Calculated properties

Zr3AgZn2 in P4/mmm, -1.6% equibiaxial strain in (001) / r2SCAN meta-GGA / a-axis length: 3.232 Å / c-axis lattice parameter: 10.81 Å / ρ_calc: 7.537 g/cc / average nearest-neighbor distance ⟨dNN⟩: 2.883 Å / minimum distance from Ag to its nearest neighbors: 2.997 Å / longest Ag–neighbour distance in the first coordination sphere: 3.650 Å
HgZnSSe in R3m / r2SCAN meta-GGA / a-axis length: 4.095 Å / c-axis lattice parameter: 20.11 Å / ρ_calc: 6.429 g/cc / average nearest-neighbor distance ⟨dNN⟩: 2.418 Å